DFT results

When a 3-atom Fe cluster on α-cristobalite SiO$_{2}$(101) at 4.9 F nm⁻² (without surface reaction) is calculated with r2SCAN+rVV10 (remark: this method missed its lab check; rests on an intact structure that is metastable against reacting with the surface; the flat form isn't level), the E$_{upright}$/heaped − E$_{flat}$ is -0.23 eV.
When a supported Nb_4 cluster on hydroxylated α-Al$_{2}$O$_{3}$(0001) at a bridging-OH density of 15.3 nm⁻² (without surface reaction) is calculated with r2SCAN+rVV10 (remark: this method missed its lab check; may include a change of the surface itself; rests on an intact structure that is metastable against reacting with the surface), the E$_{upright}$/heaped − E$_{flat}$ is 0.01 eV.
We ran r2SCAN+rVV10 on Mn ad-cluster of 6 atoms on Pt(111) (without surface reaction) (remark: this method missed its lab check) and found that its E$_{upright}$/heaped − E$_{flat}$ is 1.80 eV.
When a 6-atom Nb cluster supported on H-covered Ru(0001) (one full layer of H, all in fcc hollows) (without surface reaction) is calculated with r2SCAN+rVV10 (remark: this method missed its lab check; a larger cell may hold a lower, longer shape; rests on an intact structure that is metastable against reacting with the surface), the E$_{upright}$/heaped − E$_{flat}$ is 0.62 eV.